Within DFT (r2SCAN), the (112) surface plane of CuAl2-type Ta2Ni (spin-unpolarized) is found to have a work function of 4.30 eV.
Within DFT (r2SCAN), Rb2ZnSnSe4 (space group I-42m) is found to have a density of 4.69 g/cm³, an energy above competing phases of 12 meV/atom and a cohesive energy of 3.04 eV/atom.
Ti2VO6 (space group P4_2/mnm) was studied in r2SCAN+rVV10, where its density equals 4.42 g/cm³, its energy above competing phases equals 26 meV/atom and its cohesive energy equals 6.66 eV/atom.
KLa2Ga3Ge5As4O2 (space group P21/m) (temperature: 300) was studied in Boltzmann equation in r2SCAN, where its mean lattice thermal conductivity at 300 K by the Boltzmann equation in r2SCAN equals 6.46 W/(m K), its lattice thermal conductivity in r2SCAN at 300 K in the worst direction equals 2.12 W/(m K), its ratio of the lattice thermal conductivity in r2SCAN at 300 K in the best direction to that in the worst equals 4.3, its mean width of the phonons, as a share of their frequency, in r2SCAN at 300 K equals 1.0 % and its share of the lattice thermal conductivity that is tunnelling between modes at 300 K by the Boltzmann equation in r2SCAN equals 4.21 %.
Within r2SCAN, from the optical spectrum, Rb2K4O (space group P2_1/m) is found to have a plasma energy of the free electrons of 2.48 eV.
PrPa2Ni3 (space group Cmcm) was studied in r2SCAN, from the Fermi surface, where its mean plasma frequency equals 2.90 eV.
Na3PdH5 (space group P4/mbm) was studied in r2SCAN+rVV10, where its shear modulus equals 13 GPa and its Young's modulus equals 35 GPa.
The (313) surface of Nb2H3 (space group Fdd2) was studied in DFT (r2SCAN), where its surface energy equals 1.15 J/m².
Within r2SCAN+rVV10, NaScSe (space group P4/nmm) is found to have a volume of 26.6 Å³ per atom.
Ag3CuSi2Te6 (space group P1) was studied in perturbation theory (r2SCAN), where its electronic permittivity, as AMSET was given it equals 12.2.
SrLaZrTaO4N2 (space group P21) was studied in DFT (r2SCAN), where its formation energy equals -2.88 eV per atom.
The (010) surface plane of YMnC2 (space group Cmcm) was studied in DFT (r2SCAN), where its work function equals 1.68 eV.
CsKSb (space group P6_3/mmc) was studied in r2SCAN+rVV10, where its net magnetic moment equals 0.00 μB per atom.
Within DFT (r2SCAN), NaSr2C6S2 (space group R3m) is found to have a formation energy of -0.88 eV per atom.
The (101) surface plane of BeI2 (space group I4_1/acd) was studied in r2SCAN+rVV10, where its ionization potential equals 5.57 eV.
Within DFT (r2SCAN), Sc2ZnB6 (space group P6/mmm) (spin-orbit: if heavy) is found to have a resistivity at 300 K of a square wire 8 nm wide in r2SCAN, with any correction for spin-orbit coupling of 14.8 μΩ cm.
KZnAl2P3 (space group Ama2) was studied in hybrid DFT (HSE06), where its calculated band gap equals 1.14 eV.
PbTiO3 (space group R3m) was studied in hybrid DFT (HSE06), where its static dielectric constant equals 188.0. Experimentally, PbTiO3 (P4mm) has a static permittivity of 190 (298 K).
Within r2SCAN+rVV10, K4In3AlP4 (space group Pm) is found to have a calculated band gap of 0.97 eV.
zircon-type NbBO4 was studied in DFT (r2SCAN), where its bulk modulus equals 279 GPa.
BiO2F (space group P4/mmm) was studied in DFT (r2SCAN), where its spin polarisation of the current, negative for the minority spin equals -4 %, its lowest plasma frequency of any direction equals 1.57 eV, its highest plasma frequency of any direction equals 3.85 eV, its resistivity times mean free path equals 31.9 10⁻¹⁶ Ω m², its resistivity times mean free path, along the best axis equals 22.6 10⁻¹⁶ Ω m² and its resistivity times mean free path, along the worst axis equals 177.3 10⁻¹⁶ Ω m².
Ba2SrCa2Ge2N6 (space group C2/c) was studied in r2SCANh, where its volume equals 17.5 Å³ per atom.
Within hybrid DFT (HSE06), MgSiTe5 (space group I-4) is found to have a calculated band gap of 1.73 eV.
Within DFT (r2SCAN), HfNb2S9 (space group P2_1/m) is found to have a width of the hyperbolic range of photon energy of 1.33 eV, a chroma C* of 8, a lightness L* of 68, a redness a* of 1, a yellowness b* of 8 and a least plasma energy over polarisations of 0.68 eV.